Compound & Symmetry & Method & Result \\
\hline
C8H6Mn2O6S3 & P21/m & r2SCAN+rVV10 shifted to the HSE06 gap & static index of refraction (electronic only) 1.88; high-frequency dielectric constant 3.52; refractive index at 589 nm 1.93; birefringence in the long-wavelength limit 0.042; birefringence (λ = 589 nm) 0.052; Abbe number V_d 22 \\
KNaLa₂Br₈ & P2/m & r2SCAN+rVV10 shifted to the HSE06 gap & static index of refraction (electronic only) 1.78; high-frequency dielectric constant 3.16; refractive index at 589 nm 1.82; birefringence in the long-wavelength limit 0.082; birefringence (λ = 589 nm) 0.094; Abbe number V_d 27 \\
Ir2(SO4)3 & R-3 & r2SCAN shifted to the HSE06 gap & static index of refraction (electronic only) 1.88; high-frequency dielectric constant 3.52; refractive index at 589 nm 1.92; birefringence in the long-wavelength limit 0.010; birefringence (λ = 589 nm) 0.012; Abbe number V_d 26 \\
C₁₂H₁₆NiO₂S₈ & P1̄ & r2SCAN+rVV10 shifted to the HSE06 gap & static index of refraction (electronic only) 2.48; high-frequency dielectric constant 6.16; refractive index at 589 nm 2.02; birefringence in the long-wavelength limit 1.339; birefringence (λ = 589 nm) 0.452; direct optical absorption onset E_onset at 1 μm⁻¹ 0.96 eV \\
C₁₀H₁₆Br₂N₂Ni & P1̄ & r2SCAN+rVV10 shifted to the HSE06 gap & static index of refraction (electronic only) 1.71; high-frequency dielectric constant 2.93; refractive index at 589 nm 1.74; birefringence in the long-wavelength limit 0.105; birefringence (λ = 589 nm) 0.112; Abbe number V_d 33 \\
Ag₂Cr₂VS₆ & C2/m & r2SCAN shifted to the HSE06 gap & static index of refraction (electronic only) 3.01; high-frequency dielectric constant 9.03; refractive index at 589 nm 3.10; birefringence in the long-wavelength limit 0.360; birefringence (λ = 589 nm) 0.198; direct optical absorption onset E_onset at 1 μm⁻¹ 1.36 eV \\
CsScSiS₄ & P2₁/m & r2SCAN+rVV10 shifted to the HSE06 gap & static index of refraction (electronic only) 2.20; high-frequency dielectric constant 4.86; refractive index at 589 nm 2.30; birefringence in the long-wavelength limit 0.093; birefringence (λ = 589 nm) 0.119; Abbe number V_d 16 \\
C₂H₈Br₂N₂Zn & Ima2 & r2SCAN+rVV10 shifted to the HSE06 gap & static index of refraction (electronic only) 1.74; high-frequency dielectric constant 3.01; refractive index at 589 nm 1.76; birefringence in the long-wavelength limit 0.054; birefringence (λ = 589 nm) 0.058; Abbe number V_d 42 \\
SrAl₂Se₂S₂ & Cccm & r2SCAN+rVV10 shifted to the HSE06 gap & static index of refraction (electronic only) 2.18; high-frequency dielectric constant 4.73; refractive index at 589 nm 2.25; birefringence in the long-wavelength limit 0.111; birefringence (λ = 589 nm) 0.127; Abbe number V_d 23 \\
C₉H₄CoN₂O₄ & P2₁/c & r2SCAN+rVV10 shifted to the HSE06 gap & static index of refraction (electronic only) 1.81; high-frequency dielectric constant 3.28; refractive index at 589 nm 1.85; birefringence in the long-wavelength limit 0.306; birefringence (λ = 589 nm) 0.335; Abbe number V_d 32 \\
C₁₄H₉BrN₄O & C2/m & r2SCAN+rVV10 shifted to the HSE06 gap & static index of refraction (electronic only) 1.89; high-frequency dielectric constant 3.57; refractive index at 589 nm 1.98; birefringence in the long-wavelength limit 0.633; birefringence (λ = 589 nm) 0.751; Abbe number V_d 13 \\
C₂₄H₂₀CuN₁₄O₆ & P1̄ & r2SCAN+rVV10 shifted to the HSE06 gap & static index of refraction (electronic only) 1.80; high-frequency dielectric constant 3.23; refractive index at 589 nm 1.84; birefringence in the long-wavelength limit 0.514; birefringence (λ = 589 nm) 0.573; Abbe number V_d 24 \\